Simulation summary

B3LYP-D4/C-PCM with 12 explicit outer waters predicts that aqueous [Al(H2P2O7)(H2O)5]⁺ (octahedral, singlet, ligand bound by 1 phosphoryl O, protonated at phosphoryl O ×2; ligand, in any protonation state: pyrophosphate) has an Al–O(ligand phosphoryl) bond distance (mean) of 1.845 Å, an average Al–OH₂ bond length of 1.916 Å, a hydrogen-bond number NHB (donor: solute, acceptor: outer waters) of 9 and a number of hydrogen bonds donated to the solute by outer-shell water molecules of 4.